Q: What does VASP (PBEsol, Makov-Payne) give for a monovacancy in HfO2 (polar phase, CN = 4 site, Δμ(O) = −2 eV)?
A: The E_relax for the first trapped electron is 1.15 eV, the photoionization energy of the first trapped electron is 3.09 eV, the effective electron correlation energy U is 0.190 eV and the E_B is 0.000 eV.